Simulation summary

InP (indium phosphide) (F4̄3m, no. 216), Si on P's site at the In core of the perfect 60° dislocation, Burgers vector 1/2⟨110⟩, line along ⟨110⟩, glide plane (111), core structure: glide set, with a 5/7 ring and a single period, one defect per 16.7 Å of line / dielectric-dependent r2SCAN hybrid on r2SCAN geometries (remark: the same calculation in r2SCAN missed its lab check in Si; includes the potential of a charged line, which depends on the cell) / defect–dislocation binding energy for q = -1, positive for attraction 0.72 eV
GaAs (gallium arsenide) (F4̄3m, no. 216), substitutional Au on the Ga site at the Ga-core vacancy-type Frank partial, b = 1/3⟨111⟩, line direction ⟨110⟩, stacking fault on (111), lowest-energy core structure found, one defect per 16.0 Å of dislocation line / HSE06 on r2SCAN geometries (remark: the same calculation in r2SCAN missed its lab check in Si) / defect–dislocation binding energy at EF = EV + 0.1 eV, positive for attraction 2.12 eV / defect–dislocation binding energy at EF = EV + 1.22 eV, positive for attraction 1.16 eV
SiC (F4̄3m, no. 216), C-site N at the 90° Si-core Shockley partial, Burgers vector 1/6⟨112⟩, line along ⟨110⟩, glide plane (111), core structure: glide set, with the double-period reconstruction, one defect per 12.3 Å of line / DFT-r2SCAN (remark: this method missed its lab check in Si) / defect–dislocation binding energy for q = +1, positive for attraction 0.36 eV
CdTe (F-43m), interstitial Ag at the Te core of the 30° Shockley partial, Burgers vector 1/6⟨112⟩, line along ⟨110⟩, glide plane (111), lowest core structure found, one defect per 18.5 Å of line / dielectric-dependent r2SCAN hybrid on r2SCAN geometries (remark: the same calculation in r2SCAN missed its lab check in Si; includes the potential of a charged line, which depends on the cell) / defect–dislocation binding energy for q = +1, positive for attraction 1.19 eV